amorphous Si3N4 with surface densities of 4.3 NH2 and 4.3 NH per nm², reaction [C2H4S2]H* + Hf(NMe2)4 → [C2H4S2]Hf(NMe2)3* + HNMe2 (Hf(NMe2)4 = tetrakis(dimethylamido)hafnium) at a full inhibitor layer of 1,2-ethanedithiol (bound by ethanedithiol + NH2* → C2H5S2* + NH3; 3.4 per nm²), less one molecule per cell,, in-plane cell area 1.16 nm²
functional: r2SCAN+rVV10
remark: one patch of a glass that a learned potential made; the reference layer relaxed to a lower form; the slab has a lower form
atoms-in-molecules (AIM) charge of the reacting S atom at the transition state: -0.39 e
atoms-in-molecules (AIM) charge of the reacting H atom at the transition state: 0.23 e
atoms-in-molecules (AIM) charge of the reacting Hf atom at the transition state: 2.43 e
atoms-in-molecules (AIM) charge of the reacting N atom at the transition state: -1.23 e

bare Ru(0001), reaction Ru(tmm)(CO)3 → C7H5O3Ru* + H* (by C-H scission; Ru(tmm)(CO)3 = tricarbonyl(trimethylenemethane)ruthenium) at a full inhibitor layer of (3-aminopropyl)triethoxysilane (bound by APTES → SiC9H22NO3* + ½ H2; 1.3 per nm²), 1.57 nm² cell, gas at 10 Pa
functional: transition-state theory on optB88-vdW//r2SCAN+rVV10
remark: not checked against measurements; with estimated vibrations
kB T² d ln k/dT for the reaction from the adsorbed state at 250 °C: 0.55 eV
log10 of the surface reaction rate constant relative to the adsorbed state, k in s⁻¹, T = 250 °C: 7.1
log10 of the rate constant of the reverse reaction in s⁻¹ at 250 °C: 6.3
log10 γ (γ = reaction probability per collision) at 250 °C: -4.3

bare Pt(111), reaction C5H4N* + H2 → pyridine + H* at a full inhibitor layer of pyridine (bound by pyridine → C5H4N* + ½ H2; 4.2 per nm²), 1.67 nm² cell, gas at 10 Pa
functional: transition-state theory on rev-vdW-DF2//r2SCAN+rVV10
remark: r2SCAN+rVV10 missed its lab check on layers' densities and losses; the loss may only thin the layer
log10 of the net turnover frequency in s⁻¹ at 150 °C, neglecting competing reactions: -2.1
log10 of the net turnover frequency in s⁻¹ at 250 °C, neglecting competing reactions: -1.1
log10 of the net turnover frequency in s⁻¹ at 350 °C, neglecting competing reactions: -0.3
log10 of the net turnover frequency in s⁻¹ at 450 °C, neglecting competing reactions: 0.2

H/4H-SiC(0001) (one H on every first-layer Si), reaction Si-H* + Hf(OtBu)4 → Si-OtBu* + HfH(OtBu)3 (Hf(OtBu)4 = tetrakis(tert-butoxo)hafnium), surface cell area 1.56 nm², p = 10 Pa
functional: transition-state theory on r2SCAN+rVV10
remark: this method missed its lab check on sticking probabilities; a lower path may exist; on the hexagonally stacked one of this polytype's two terraces; with estimated vibrations
log10 of the net turnover frequency in s⁻¹ at 150 °C, neglecting competing reactions: -34.2
log10 of the net turnover frequency in s⁻¹ at 250 °C, neglecting competing reactions: -28.9
log10 of the net turnover frequency in s⁻¹ at 350 °C, neglecting competing reactions: -25.3
log10 of the net turnover frequency in s⁻¹ at 450 °C, neglecting competing reactions: -22.6

bare W(110), reaction HfCl4 → HfCl3* + Cl* at a full inhibitor layer of phenylphosphonic acid (bound by PhPO3H2 → PC6H6O3* + ½ H2; 2.0 per nm²), less one molecule per cell,, 1.48 nm² cell
functional: r2SCAN+rVV10
remark: other bonds change too
r‡(Hf–Cl) for the reacting atoms: 3.20 Å
r‡(Hf–W) for the reacting atoms: 3.42 Å
r‡(Cl–W) for the reacting atoms: 2.51 Å

methylated amorphous SiO2 (a model of SiOCH), with 2.8 Si-CH3 and 1.4 OH per nm², carrying the product of O-H* + Mo(PhEt)2 → O-Mo(PhEt)(PhEt·H)*, H2 adsorbed, 1.45 nm² cell, gas at 10 Pa
functional: transition-state theory on ωB97M-V//r2SCAN+rVV10
remark: not checked against measurements; one patch of a glass that a learned potential made; the precursor's own reaction is doubtful; the slab may have a lower form
base-10 logarithm of the equilibrium fractional coverage of the intact adsorbate at 250 °C, without reactions: -7.7

amorphous MoO3 with 4.1 OH per nm² (a model of molybdenum's native oxide), carrying the product of Ru(dmbd)(CO)3 → Ru(dmbd)(CO)2* + CO, reaction Ru(dmbd)(CO)2* + H2 → Ru(dmbd)(CO)(H2)* + CO, 1.46 nm² cell
functional: HSE06-D3(BJ)//r2SCAN+rVV10
remark: not checked against measurements; its electronic state is in doubt; one patch of a glass that a learned potential made; the precursor's own reaction is doubtful
ΔE_rxn (separated reactants → separated products): 1.37 eV

bare molybdenum(110), reaction C4H10N* + H2 → BuNH2 + H* at a full inhibitor layer of butylamine (bound by BuNH2 → C4H10N* + ½ H2; 5.9 per nm²), in-plane cell area 1.54 nm²
functional: RPBE//r2SCAN+rVV10
remark: r2SCAN+rVV10 missed its lab check on layers' densities and losses; a barrierless path may exist; a higher saddle may lie on the way
TS energy relative to separated reactants: 0.51 eV
largest barrier from a minimum on the path itself: 1.43 eV

amorphous HfO2 with no terminating surface groups, tetrakis(dimethylamido)hafnium adsorbed on a full inhibitor layer of aniline (bound by aniline → C6H6N* + H*; 1.7 per nm²), in-plane cell area 1.19 nm²
functional: r2SCAN+rVV10
remark: not checked against measurements; one patch of a glass that a learned potential made
molecular adsorption energy (negative if bound): -1.80 eV

bare TiN(100), trimethylindium adsorbed on a full inhibitor layer of aniline (bound by aniline → C6H6N* + ½ H2; 4.5 per nm²), less one molecule per cell,, 1.78 nm² cell, gas at 10 Pa
functional: transition-state theory on rev-vdW-DF2//r2SCAN+rVV10
remark: not checked against measurements; with estimated vibrations
base-10 logarithm of the equilibrium fractional coverage of the intact adsorbate at 250 °C, without reactions: -6.5

hydroxylated monoclinic ZrO2(-111) (4.5 bridging OH per nm²) bearing the product of O-H* + MoO2Br2 → O-MoO2Br* + HBr, H2 adsorbed, in-plane cell area 1.33 nm²
functional: transition-state theory on ωB97M-V//r2SCAN+rVV10
remark: not checked against measurements
Arrhenius E_des for intact molecular desorption at 250 °C: 0.10 eV
150 °C rate constant for desorption as the intact molecule, as log10(k/s⁻¹): 12.6
250 °C rate constant for desorption as the intact molecule, as log10(k/s⁻¹): 12.9
350 °C rate constant for desorption as the intact molecule, as log10(k/s⁻¹): 13.0
450 °C rate constant for desorption as the intact molecule, as log10(k/s⁻¹): 13.1

clean CoSi2(111) terminated by a Si-Co-Si trilayer, reaction Hf(NMe2)4 → Hf(NMe2)3* + NMe2* (Hf(NMe2)4 = tetrakis(dimethylamido)hafnium) at a full inhibitor layer of (dimethylamino)trimethylsilane (bound by SiMe3(NMe2) → SiC5H14N* + H*; 2.7 per nm²), surface cell area 1.10 nm², p = 10 Pa
functional: transition-state theory on rev-vdW-DF2//r2SCAN+rVV10
remark: not checked against measurements; a surface atom is drawn up, over an unknown barrier; from a constrained structure, not a true saddle; the final products' energy is unknown; with estimated vibrations
log10 of the net turnover frequency in s⁻¹ at 150 °C, neglecting competing reactions: -53.9
log10 of the net turnover frequency in s⁻¹ at 250 °C, neglecting competing reactions: -45.1
log10 of the net turnover frequency in s⁻¹ at 350 °C, neglecting competing reactions: -39.1

amorphous WO3 with 4.1 OH per nm² (a model of tungsten's native oxide), carrying the product of O-H* + MoO2Br2 → O-MoO2Br* + HBr, reaction MoO2Br* + H2 → (MoO2Br·H2)* (with its H-H bond parted), 1.46 nm² cell, gas at 10 Pa
functional: transition-state theory on r2SCAN+rVV10
remark: not checked against measurements; a spin crossing wasn't calculated; one patch of a glass that a learned potential made; the path was followed in a higher electronic state; with estimated vibrations
lg(A/s⁻¹) for the forward reaction of the adsorbed reactant, T = 250 °C: 10.1
log10 of the surface reaction rate constant relative to the adsorbed state, k in s⁻¹, T = 250 °C: -6.7

bare copper(111), reaction [C4H10Si]H* + Ru(EtCp)2 → [C4H10Si]Ru(EtCp)* + EtCpH (Ru(EtCp)2 = bis(ethylcyclopentadienyl)ruthenium) at a full inhibitor layer of butylsilane (bound by SiH3(nBu) → SiC4H11* + ½ H2; 6.1 per nm²), surface cell area 1.48 nm², p = 10 Pa
functional: transition-state theory on optB88-vdW//r2SCAN+rVV10
remark: not checked against measurements; from a constrained structure, not a true saddle; the final products' energy is unknown; with estimated vibrations
log10 of the net turnover frequency in s⁻¹ at 150 °C, neglecting competing reactions: -114.4
log10 of the net turnover frequency in s⁻¹ at 250 °C, neglecting competing reactions: -92.7
log10 of the net turnover frequency in s⁻¹ at 350 °C, neglecting competing reactions: -77.8

bare rhodium(111), reaction Ru(tmm)(CO)3 → C7H5O3Ru* + H* (by C-H scission; Ru(tmm)(CO)3 = tricarbonyl(trimethylenemethane)ruthenium) at a full inhibitor layer of aniline (bound by aniline → C6H6N* + ½ H2; 3.0 per nm²), surface cell area 0.99 nm², p = 10 Pa
functional: transition-state theory on optB88-vdW//r2SCAN+rVV10
remark: not checked against measurements; its electronic state is in doubt; r2SCAN+rVV10's magnetism here may be an artefact; with estimated vibrations
kB T² d ln k/dT for the reaction from the adsorbed state at 250 °C: 1.92 eV
log10 of the surface reaction rate constant relative to the adsorbed state, k in s⁻¹, T = 250 °C: -7.2
log10 of the rate constant of the reverse reaction in s⁻¹ at 250 °C: 9.3
log10 γ (γ = reaction probability per collision) at 250 °C: -17.0

bare Co(0001), tricarbonyl(trimethylenemethane)ruthenium adsorbed on a full inhibitor layer of butanal (bound by butanal → C4H7O* + ½ H2; 6.1 per nm²), 1.47 nm² cell, gas at 10 Pa
functional: transition-state theory on optB88-vdW//r2SCAN+rVV10
remark: not checked against measurements; with estimated vibrations
base-10 logarithm of the equilibrium fractional coverage of the intact adsorbate at 250 °C, without reactions: -9.6